Calculated properties

We ran hybrid DFT (HSE06) on a pair made of H at an interstitial site and Al at the Hf position in polar orthorhombic HfO$_{2}$ (Pca2$_{1}$) (remark: the host may rearrange around Al_Hf(+1)) and found that its binding energy (positive if they attract) (Fermi level at the host's own trapped hole's level) is 0.12 eV.

When Li on Zn's site next to a vacancy of Zn in InGaZnO4 (P2/m) (an ordered alloy) is calculated with hybrid DFT (HSE06) (remark: the host may rearrange around Li_Zn–v_Zn(0); the host may rearrange around v_Zn(0)), the binding energy (positive if they attract) (between neutral defects) is 1.38 eV.

We ran hybrid DFT (HSE06) on N at the O position in 3R-ScCuO$_{2}$ (remark: further charges may be stable) and found that its transition level above valence band (0/-1) is 0.57 eV and its transition level below conduction band (0/-1) is 3.03 eV.

We ran r2SCAN+U on a statistically disordered mixed crystal of Ta$_{2}$V$_{0.917}$Ni$_{0.083}$O$_{6}$ (P4$_{2}$/mnm) and found that its mean sizes of spin moments in atomic spheres (V) is 2.14 μB and its mean sizes of spin moments in atomic spheres (Ni) is 1.72 μB.